BaPdAlSi₂ (space group I-4m2) by r²SCAN -> formation enthalpy -0.55 eV atom⁻¹
ordered In₀.₆Al₀.₄As₀.₂Sb₀.₈ (space group I-4m2) by PET-MAD-S 1.6 (machine-learned potential) -> formation enthalpy -0.27 eV atom⁻¹
Cu₃In₂ (space group P-3m1) by GGA-PBEsol -> formation enthalpy 0.02 eV atom⁻¹
ordered Rb₀.₅K₀.₅C (space group Pnma) by rev-vdW-DF2 (remark: doubtful: it includes the strain energy of another functional's geometry) -> formation enthalpy 0.18 eV atom⁻¹
YTaN₂O (space group Pmc2₁) by r2SCAN+D3(BJ) -> formation enthalpy -2.25 eV atom⁻¹
LaCo₂AsN (space group Cmcm) by MACE-MPA-0 (machine-learned potential) -> formation enthalpy -0.77 eV atom⁻¹
ordered Ba₀.₇₅Ca₀.₂₅Te₀.₇₅Se₀.₂₅ (space group Amm2) by GGA-PBEsol -> formation enthalpy -1.78 eV atom⁻¹
Fe₃CoB₂ (space group Fmm2) by GGA-PBEsol -> formation enthalpy -0.37 eV atom⁻¹
Mg₃ZnAl (space group C2/m) by r2SCAN+D3(BJ) -> formation enthalpy 0.03 eV atom⁻¹
Pt₂AuTe₃ (space group P-3m1) by HSE (remark: doubtful: it includes the strain energy of another functional's geometry) -> formation enthalpy -0.35 eV atom⁻¹
ordered Ba₂Mg₀.₅Zn₀.₅Bi₂ (space group I222) by DFT-LDA (remark: doubtful: it includes the strain energy of another functional's geometry) -> formation enthalpy -0.84 eV atom⁻¹
LaNiAl₄Ge₂ (space group R-3m) by DFT-LDA (remark: doubtful: it includes the strain energy of another functional's geometry) -> formation enthalpy -0.51 eV atom⁻¹
ordered Mg₀.₂₅Cd₀.₅Zn₀.₂₅O (space group C2/m) by GGA-PBEsol -> formation enthalpy -1.53 eV atom⁻¹
Ta₈Pt (space group I4/mmm) by optB88-vdW (remark: doubtful: it includes the strain energy of another functional's geometry) -> formation enthalpy -0.20 eV atom⁻¹
ordered GaSe₀.₇₅S₀.₂₅ (space group Cm), free-standing 2D crystal, 1 layer by r²SCAN (remark: doubtful: it includes the strain energy of another functional's geometry) -> formation enthalpy -0.71 eV atom⁻¹
La₂Ni₄P₃ (space group I-4m2) by N12 (remark: doubtful: it includes the strain energy of another functional's geometry) -> formation enthalpy -1.08 eV atom⁻¹
Rb₂TeBr₄I₂ (space group I4/m) by GGA-PBEsol -> formation enthalpy -1.13 eV atom⁻¹
ordered InSe₀.₅S₀.₅ (space group Pmn2₁) by GGA-PBEsol (remark: doubtful: it relaxed to a cell whose proportions differ from the given one's by over 8%) -> formation enthalpy -0.50 eV atom⁻¹
Pt3NiAl5 (space group P3m1) by HSE (remark: doubtful: it includes the strain energy of another functional's geometry) -> formation enthalpy -0.81 eV atom⁻¹
Hf₃W₃C₄Si₂ (space group P3m1) by r²SCAN -> formation enthalpy -0.43 eV atom⁻¹
Pd2TeSe2S (space group P21) by MS-PBEl (remark: doubtful: it includes the strain energy of another functional's geometry) -> formation enthalpy -0.20 eV atom⁻¹
Ti₂Ta₂C₃ (space group C2/m) by r²SCAN -> formation enthalpy -0.93 eV atom⁻¹
silver sulfide (space group P2₁2₁2₁) by SOGGA (remark: doubtful: it includes the strain energy of another functional's geometry) -> formation enthalpy -0.01 eV atom⁻¹ [measured: Ag2S (P21/c): formation enthalpy -0.11 eV/atom (298 K)]
TiVRuSi₂ (space group Pmc2₁) by r²SCAN -> formation enthalpy -0.65 eV atom⁻¹
Ti₅VIr₆ (space group Immm) by PET-OMat-S (machine-learned potential) -> formation enthalpy -0.83 eV atom⁻¹
barium stannate (space group R-3) by r²SCAN -> formation enthalpy -2.35 eV atom⁻¹
Mg₆In₂Ga (space group P-62m) by GGA-PBEsol -> formation enthalpy -0.13 eV atom⁻¹
Y₂NiGe (space group P2₁/m) by DFT-LDA (remark: doubtful: it includes the strain energy of another functional's geometry) -> formation enthalpy -0.66 eV atom⁻¹
PtPdV₆Ge₄ (space group Pm) by r²SCAN -> formation enthalpy -0.29 eV atom⁻¹
Pd₆InSb (space group I4/mmm) by r²SCAN -> formation enthalpy -0.33 eV atom⁻¹
ZrAgAl (space group P-62m) by PET-OMAD-S (machine-learned potential) -> formation enthalpy -0.28 eV atom⁻¹
Ti2NbAl3 (space group Cmmm) by GGA-PBEsol -> formation enthalpy -0.39 eV atom⁻¹